DFT results

(100) tetragonal PdLaSi3 surface (space group I4mm, no. 107) by DFT (r2SCAN) -> surface energy γ 1.1 J/m2
(0001) rhombohedral Hg4Ti3C2 surface (space group R-3m, no. 166) by DFT (r2SCAN) -> surface energy γ 0.5 J/m2